Compound & Symmetry & Case & Theory & Remark & Result \\
\hline
Be$_{4}$CdTe$_{5}$ & #119 & - & r2SCAN & - & lowest optical phonon at the zone centre (negative if imaginary) 40.90 cm⁻¹ \\
Ga$_{2}$S$_{2}$Te & #9 & -1.5% strain applied along the [100] axis & r2SCAN & - & lowest optical phonon at the zone centre (negative if imaginary) 55.88 cm⁻¹ \\
FrPb$_{2}$F$_{5}$ & #139 & - & r2SCAN & without LO-TO splitting & highest zone-center phonon 285 cm⁻¹ \\
ScPt2Cd & I-4m2 & on the lattice of ScPt2In & HSE06 & - & density of states within about 0.2 eV of the Fermi level 0.310 states/eV per atom; mean Fermi velocity 6.685 10⁵ m/s \\
La$_{2}$Ag$_{3}$NiAl$_{2}$ & #156 & - & r2SCAN & - & phonon-limited resistivity at 300 K 44.3 μΩ cm \\
InAl$_{3}$N$_{3}$P & #38 & - & PBEsol & - & density of states within about 0.2 eV of the Fermi level 0.117 states/eV per atom \\
Hf$_{2}$CuGa & #38 & - & HSE06 & - & theoretical band gap 0.00 eV \\
CsAlTe$_{2}$ & #15 & - & r2SCAN & - & mean distance from Al to its 4 nearest neighbours 2.629 Å \\